According to MACE-MPA-0 (machine-learned potential), LaHfNi2 in Amm2 has an atomic volume of 19.5 Å^3/atom.

At the optB88-vdW level, Ca2AgAu4Sb3 in P-4m2 (remark: doubtful: it includes the strain energy of another functional's geometry) shows an E_form of -0.38 eV atom⁻¹.

At the LDA level, half-Heusler NbFeBi in F-43m shows an atomic volume of 17.6 Å^3/atom.

At the PBEsol level, Ca6Se3O2 in C2/m shows an atomic volume of 22.1 Å^3/atom.

According to r2SCAN, chalcopyrite CuInSe2 in I-42d has an a of 5.803 Å, a lattice constant c of 11.67 Å, a crystallographic density Dx of 5.683 g cm⁻³, an average nearest-neighbor distance of 2.472 Å, a shortest In–neighbor distance in the first coordination shell of 2.620 Å and a maximum distance from In to its first-shell neighbors of 2.620 Å. In the lab, CuInSe2 (I-42d) shows a = 5.76 Å and a density of 5.74 g/cm³ (chalcopyrite).

At the r2SCAN level, Y3SeS2F3 in R32 shows a directionally averaged hole effective mass (harmonic mean) of 0.614 m_0, a largest normal-mode wavenumber at the simulation cell's Brillouin-zone center of 378.2 1/cm and an enthalpy of mixing ΔH_mix from the P-6m2 end members YSeF and YSF of 6.743 meV per atom.

At the r2SCAN level, In2AlAs2Sb in I-4m2 (under 3 GPa) shows an a of 4.258 Å, a lattice constant c of 17.98 Å, a crystallographic density Dx of 5.382 g cm⁻³, an average nearest-neighbor distance of 2.564 Å, a shortest As–neighbor distance in the first coordination shell of 2.471 Å and a maximum distance from As to its first-shell neighbors of 2.616 Å.

According to HSE06, TaTi2W2Mo in Amm2 has a computed electronic band gap of 0.00 eV.

According to PBEsol, D03 Ta3W has a computed electronic band gap of 0.00 eV.

At the r2SCAN level, Cd2HgS3 in Cmc21 shows a crystallographic density Dx of 5.636 g cm⁻³, an average nearest-neighbor distance of 2.547 Å, an a of 12.51 Å, a unit-cell edge length b of 7.227 Å, a lattice constant c of 6.798 Å and a mean distance between the sulfur site and the 4 closest atoms of 2.553 Å.

According to r2SCAN, Cs2PbCl2At2 in I4/mmm (under 3 GPa) has a lowest ω_opt(Γ) (< 0 if imaginary) of 24.45 1/cm, a mean clamped-ion dielectric constant of 4.157 and an isotropically averaged refractive index n(λ → ∞) of 2.039.

According to r2SCAN, RbNa2OCl in P4/mbm (remark: doubtful) has a directionally averaged hole effective mass (harmonic mean) of 1.460 m_0.

At the HISS+SOC level, Cu7Ge in Fm-3m shows a computed electronic band gap of 0.00 eV.

According to r2SCAN, ordered In0.5Al0.5Se in C2/c has a directionally averaged hole effective mass (harmonic mean) of 0.476 m_0, an isotropic shear modulus μ (Hill approximation) of 11.39 GPa, a polycrystalline Young's modulus (Hill) of 28.77 GPa, a νH of 0.263 and an aggregate compressional wave velocity VP of 2.789 km s⁻¹.

According to LDA, BeCd2Hg3Te6 in P3m1 (remark: doubtful: it includes the strain energy of another functional's geometry) has an E_form of -0.16 eV atom⁻¹.

At the r²SCAN+D3(BJ) level, Sn3SSe5 in R3 (+1.2% shear deformation between [1-100] and [11-20]) shows an energy relative to the unstrained structure of 0.486 meV per atom and a τ of 0.504 GPa.